Computed values

DD-PBE0 on HSE06 geometries predicts that vanadium replacing Ti in tetragonal SrTiO3 (charge 0, spin 1/2, about C1 symmetry, nucleus: V with 6 O at 1.75 to 2.02 Å, part of the defect and with the most spin) (remark: transition-metal guests' couplings missed their lab check; some of the distortion may be the host's own; the orbital term is left out, and may be large) has a Fermi contact contribution to the ⁵¹V hyperfine coupling of -122 MHz and an A_dip(⁵¹V) (A_∥ = A_iso + 2A_dip) of -104 MHz.